PBEsol ΔSCF on r2SCAN+rVV10 geometries predicts that a Pt atom (in C8H13Pt; bonded to 7 C, and to Ge of the surface) of reacted Pt(MeCp)Me3 (split into C8H13Pt (on Ge) and CH3 (on Ge)) on bare Ge(100), with buckled dimers (p(2×2)) (coverage 0.78 per nm²) (remark: not checked against measurements; other products may be lower; less sure for a transition metal in a compound) has a core-level Pt 4f7/2 binding-energy shift (relative to Pt bonded to 8 C in gaseous Pt(MeCp)Me3) of -1.02 eV.
r2SCAN ΔSCF on r2SCAN+rVV10 geometries gives a Pt atom (bonded to 4 C, and to 2 O of the surface) of intact adsorbed Pt(MeCp)Me3 on OH-terminated amorphous InGaZnO₄ (6.9 OH nm⁻²) (θ = 0.86 nm⁻²) (remark: not checked against measurements; one small patch, and a learned potential made the glass; the surface is metastable, as it has a lower form; partly dissociated, with a bond stretched by over 18%; a bond of the surface opens; less sure for a transition metal in a compound) a core-level Pt 4f7/2 binding-energy shift (relative to Pt bonded to 8 C in gaseous Pt(MeCp)Me3) of -0.69 eV, an initial-state part of the Pt 4f7/2 shift (relative to Pt bonded to 8 C in gaseous Pt(MeCp)Me3) of 0.15 eV and a final-state (screening) part of the Pt 4f7/2 shift (relative to Pt bonded to 8 C in gaseous Pt(MeCp)Me3) of -0.84 eV.